DFT results

Task: estimate the ωB97M-V with measured sublimation enthalpies and rev-vdW-DF2's formation energy of the solid result for the reaction Ti(CH3CH(CH3)O)4(g) + 3 AlH3(N(CH3)3)(g) → Al3Ti(s) + 3 N(CH3)3(g) + 4 CH3C(CH3)O(g) + 13/2 H2(g) (remark: this method missed its lab check).
Answer: heat of reaction at 298 K (ΔH) 4.94 eV

Task: estimate the HSE06 result for As on Si's site next to N on Si's site in diamond cubic Si (Fd-3m) (in its lowest form at each charge).
Answer: defect relaxation volume for q = 0 -18.9 Å3, dE_f/dε for biaxial strain in the (001) plane, tension positive, q = 0 146 meV/%, strain derivative of the defect formation energy for uniaxial stress along [110] (tensile strain positive), charge state 0, minimum over defect orientations -16 meV/% and dE_f/dε for uniaxial stress ∥ [110] (ε > 0 in tension, q = 0, max. over orientations) 152 meV/%

Task: estimate the PBEsol on r²SCAN geometries result for Mo-for-Ta substitution in amorphous TaN (average over sites) (remark: not checked against measurements; a learned potential made the glass; other atoms move most in some hops; some hops don't start from their lowest state; the electronic state varies in some hops; some hops differ from the host atom's; sites were chosen for an easy hop of the host's atom).
Answer: difference in vacancy-mediated diffusion activation energy from Ta self-diffusion, taken as barrier difference less vacancy binding energy -0.19 eV

Q: What does TASK give for W_In with added H near the a-Al₂O₃/a-In₃GaZn₂O₈ interface (at a depth of 6.5 Å in amorphous In₃GaZn₂O₈ from interface 1) (remark: one site in one model; shallow levels aren't counted)?
A: The stable charge state at the VBM of amorphous In₃GaZn₂O₈ is 4 e and the q at EF = E_CBM of amorphous In₃GaZn₂O₈ is 3 e.

Q: What does RPBE//rev-vdW-DF2 give for A15 V₃Al (remark: has imaginary modes; only collinear orders in a small cell were searched)?
A: The net magnetic moment per f.u. is 1.07 μB and the maximum on-site magnetic moment is 0.33 μB.

Task: estimate the transition-state theory on ωB97M-V//r²SCAN+rVV10 result for the reaction O-H* + MoO2Cl2 → O-MoO2Cl* + HCl at a full inhibitor layer of acetic acid (bound by AcOH + OH* → C2H3O2* + H2O; 3.9 per nm²), less one molecule per cell, on amorphous Ta₂O₅ with 4.7×10¹⁴ OH/cm² (in-plane cell area 1.27 nm², pressure of the gas 10 Pa) (remark: not checked against measurements; from a constrained structure, not a true saddle; one patch of a glass that a learned potential made; the slab has a lower form; with estimated vibrations).
Answer: Ea(from adsorbed state, 400 °C) in the Arrhenius rate law 1.44 eV, lg(k/s⁻¹) for the reaction starting from the adsorbed state, 400 °C 2.4 and decadic logarithm of the reaction probability per incident molecule at 400 °C -3.0

Task: estimate the PBEsol ΔSCF on r²SCAN geometries result for the complex formed by a Ga substitutional on Sn and a Sb substitutional on Sn in cassiterite (SnO₂) (charge 0, atom: O with 1 Sb at 1.98 Å, 1 Ga at 2.08 Å and 1 Sn at 2.08 Å, 2.0 Å from the defect) (remark: such values missed their lab check).
Answer: O 1s core-level shift relative to the perfect crystal 0.05 eV

Q: What does r²SCAN ΔSCF on r²SCAN+rVV10 geometries give for a C atom (bonded to H, N and C; one of 2 alike) of intact adsorbed pyridine on bare AlN (101̄0) substrate (surface coverage 1.08 nm⁻²) (remark: its lab check passed, but had no case like this; less sure, as electrons probably drifted into a level that the hole pulls down)?
A: The C 1s binding energy (referenced to the vacuum level of the adsorbate-free surface, calibrated to one measured line) is 291.30 eV.

Q: What does TASK give for an O vacancy near the amorphous Al₂O₃/β-Ga₂O₃(2̄01) interface (distance to interface 2 = 2.6 Å, in a-Al₂O₃, Al coordination number 3) (remark: one site in one model; shallow levels aren't counted; includes a wider rearrangement of the stack; a lower structure may be missing)?
A: The stable charge with the Fermi level at the VBM of β-Ga2O3 is 2 e and the stable charge with the Fermi level at the CBM of β-Ga2O3 is 0.00 e.

Task: estimate the LC-ωPBE + transition-state theory with a kT/h prefactor result for an unsaturated Si bond with three Si back-bonds near the SiO₂/Si₀.₇₅Ge₀.₂₅(001) interface, Si₀.₇₅Ge₀.₂₅ being strained to Si (0.8 Å into the Si0.75Ge0.25 from interface 2, total charge 0, reaction: Si• + HF → Si-F + H) (remark: one path at one site in one model; the released atom ends up bonded, not free; the products have a lower arrangement; not checked against measurements).
Answer: log10 kr (s⁻¹, ZPE-corrected, T = 125 °C) -6.0 and log10 kr (s⁻¹, ZPE-corrected, T = 400 °C) 2.0

Task: estimate the rev-vdW-DF2 result for NbH3 adsorbed on Si-terminated NbSi2(10-12) (remark: the surface itself rearranges).
Answer: Bader charge on the adsorbate (net) -0.34 e, work function change upon adsorption at one adsorbate per 1.53 nm² -0.28 eV and ω_max of the adsorbate (harmonic) 1293 cm⁻¹

Task: estimate the r²SCAN+rVV10 result for one H2 molecule in densified SiO₂ glass (bottleneck geometry for a single cell: centre to nearest atom of the empty glass 1.85 Å, ring composition 6 Si and 6 O, shortest guest–glass separation H···O 2.06 Å) (remark: not checked against measurements; the glass is a bond-switching model).
Answer: permeation energy barrier ΔE_perm (top of the easiest pathway through the glass, with the free gas as zero) 1.05 eV, Ea for diffusion (highest transition state on the easiest route through the glass vs. the most stable site) 1.11 eV and change in the permeation barrier due to zero-point motion 0.18 eV

Task: estimate the ωB97X-D3(BJ) result for gaseous GaCl3(py)⁺ (doublet, cation of: trichloro(pyridine)gallium).
Answer: θ_max(Cl–Ga–N) 113 deg

Q: What does transition-state theory on rev-vdW-DF2//r²SCAN+rVV10 give for the reaction [C4H9S]* + Hf(OtBu)4 → OtBu* + [C4H9S]Hf(OtBu)3 (Hf(OtBu)4 = tetrakis(tert-butoxo)hafnium) at a full inhibitor layer of butanethiol (bound by BuSH + OH* → C4H9S* + H2O; 3.3 per nm²) on amorphous HfO₂ with 6.7×10¹⁴ OH/cm² (in-plane cell area 1.19 nm², pressure of the gas 10 Pa) (remark: not checked against measurements; crowded by its periodic images; from a constrained structure, not a true saddle; one patch of a glass that a learned potential made; the separated products may be too high; with estimated vibrations)?
A: The log10 of the site-normalised net rate (s⁻¹) at 150 °C, parallel reactions not considered is -22.4, the log10 of the site-normalised net rate (s⁻¹) at 250 °C, parallel reactions not considered is -19.6 and the log10 of the site-normalised net rate (s⁻¹) at 350 °C, parallel reactions not considered is -17.6.

Q: What does r²SCAN give for a Ga atom (bonded to 4 O; 3.75 Å from the defect) at interstitial H (charge -1; as a hydroxyl; nearest metals In at 2.7 Å, In at 2.8 Å, In at 2.8 Å, Ga at 2.9 Å and Zn at 3.3 Å) in amorphous In-Ga-Zn-O (In:Ga:Zn = 3:1:2) (remark: not checked against measurements; a learned potential made the glass; it may ionize in a larger cell; metals trap two of the electrons, and in HSE06 such forms are almost never as stable as charge +1; without the cell's charged background, about 0.2 eV higher per unit of positive charge; with the core hole its sign may differ)?
A: The initial-state Ga 1s core-level shift (CLS) from the mean Ga binding energy in the defect-free film is -0.34 eV and the initial-state Ga 1s core-level binding energy shift relative to the same atom in the defect-free structure is -0.08 eV.

Task: estimate the r²SCAN result for fluorine incorporated in place of oxygen in an amorphous InGaZnO₄ network quenched at 270 kelvin per picosecond (former O site (originally 2 × Ga at 1.88/1.91 Å, 1 × Zn at 2.09 Å, 1 × In at 2.28 Å)) (remark: a learned potential made the glass; not checked against measurements; one site in one model; may include the glass's own relaxation; the ion has left its site, so it's more like an interstitial near a neutral vacancy; includes a lasting rearrangement of the glass).
Answer: trap depth Ec − Et (+/-) -0.80 eV

Task: estimate the LC-ωPBE-D3(BJ)/SMD//B3LYP-D4 result for the aqueous cleavage of the Si-N bond of Si(OH)3-N(SiH3)2 (a cluster model of silicon nitride) by HF2⁻ with NH4⁺ (3 further explicit waters, etchant at 1 mol/L, its parts already together, associative path) (remark: this method missed its lab check; the change with temperature is unreliable; ωB97M-V's Si-N barriers are far below those from measured etch rates).
Answer: log10 of the pseudo-first-order Eyring rate constant per bond in s⁻¹ at 80 °C and 1 mol/L preassociated etchant 0.6

Task: estimate the r²SCAN result for substitutional Cl on the Al site at the Σ3 (112)[11̄0] symmetric tilt grain boundary of CsCl-type RuAl (Al substitutional site, 1.4 Å off the boundary plane, 1 solute/0.87 nm²) (remark: not checked against measurements; the host has moments that may be an artifact).
Answer: segregation energy from substitutional solution in the RuAl bulk (negative when the solute is bound) -0.87 eV

Task: estimate the rev-vdW-DF2 result for the reaction Rh(acac)* → Rh(CH3C(O)CC(CH3)O)* + H* on Al/Rh-terminated RhAl(110) (acac: acetylacetonate) (remark: this method missed its lab check).
Answer: energy barrier for the surface reaction from the adsorbed initial state 0.67 eV

Task: estimate the rev-vdW-DF2 result for tin–nitrogen-vacancy complex, with tin on the boron sublattice, in a free-standing hexagonal BN monolayer (remark: depends on the cell's size; a lower bound, as the guest's own compounds aren't counted; not checked against measurements).
Answer: neutral defect formation energy under B-rich conditions, with μ_Sn referenced to α-Sn 5.68 eV and neutral defect formation energy under N-rich conditions, with μ_Sn referenced to α-Sn 5.68 eV

Task: estimate the CCSD(T)//ωB97X-D3(BJ) result for gaseous MoCl4I (name: tetrachloroiodomolybdenum) (remark: not checked against measurements; probably a little low, as the bonds to iodine come out too short).
Answer: EA_vert 3.75 eV and anion VDE 4.20 eV

Task: estimate the r²SCAN-D4//ωB97X-D3(BJ) result for the gas-phase dissociation Sb(OMe)2 → Sb(OMe) + OCH3 (remark: not checked against measurements).
Answer: D_0 2.69 eV

Q: What does r²SCAN-D4/SMD//B3LYP-D4 with no outer waters give for the aqueous conversion of [NbO(NH2OH)(OH)3(H2O)] (distorted octahedral, singlet, ligand bound by 1 O on N, protonated at amine N) to [NbO(NH2O)(OH)2(H2O)2] (pentagonal bipyramidal, singlet, ligand bound by 1 O on N and 1 amine N) (balanced by liquid water; ligand, in any protonation state: hydroxylamine) (remark: not checked against measurements)?
A: The Gibbs energy change under standard-state conditions at 25 °C is -3.8 kJ/mol.

Task: estimate the a collision-limit estimate on CCSD(T)//PBE0-D3(BJ) result for the gas-phase reaction PCl2(NMe2) → PCl2 + NMe2 (remark: not checked against measurements).
Answer: maximum possible log10 k∞ at 200 °C, k∞ in s⁻¹ -14.3, maximum possible log10 k∞ at 300 °C, k∞ in s⁻¹ -8.4 and maximum possible log10 k∞ at 400 °C, k∞ in s⁻¹ -4.3